GGA-PBEsol gives a neutral zirconium vacancy in monoclinic ZrHg3S2Cl6 in #14 (48-atom supercell) (remark: doubtful: the cell, or its vacuum, may be too small for this result) a mean outward shift of the defect site's first shell of neighbours of 0.235 Å and a largest shift of a host atom of 0.862 Å. r²SCAN predicts that a neutral Al-on-Cu antisite (next to 2 Al and 10 Cu) in Cu7Al in Fm-3m (32-atom cell) has a mean outward shift of the defect site's first shell of neighbours of 0.018 Å and a largest shift of a host atom of 0.091 Å. r²SCAN predicts that neutral antisite germanium on the vanadium sublattice in trigonal SrGeV2O8 in #147 (36-atom supercell) has a mean outward shift of the defect site's first shell of neighbours of 0.026 Å and a largest shift of a host atom of 0.077 Å. r²SCAN gives a neutral copper vacancy (site 1 of 5) in monoclinic Cu5Si in #8 (36-atom supercell) a mean outward shift of the defect site's first shell of neighbours of -0.034 Å and a largest shift of a host atom of 0.068 Å. r²SCAN gives a neutral germanium vacancy (site 1 of 4) in monoclinic Sn3Ge4Se2Te5 in #8 (42-atom supercell) a mean outward shift of the defect site's first shell of neighbours of 0.089 Å and a largest shift of a host atom of 0.286 Å. r²SCAN gives a neutral Mg-on-Al antisite in Mg3Ag4Al in R-3m (32-atom cell) a mean outward shift of the defect site's first shell of neighbours of 0.053 Å and a largest shift of a host atom of 0.062 Å. r2SCAN+D3(BJ) predicts that a neutral bismuth vacancy (site 1 of 2) in trigonal Bi2SbSe3 in #164 (36-atom supercell) has a mean outward shift of the defect site's first shell of neighbours of 0.121 Å and a largest shift of a host atom of 0.274 Å. r²SCAN predicts that a neutral bismuth vacancy in trigonal BiMgBaH in #156 (32-atom supercell) has a mean outward shift of the defect site's first shell of neighbours of -0.362 Å and a largest shift of a host atom of 0.370 Å.